* Ru₂MoTi in No. 123: r2SCAN+SOC near-Fermi-level density of states (DOS, window half-width ≈ 0.2 eV) 0.686 states/eV per atom, average Fermi velocity 4.668 10⁵ m/s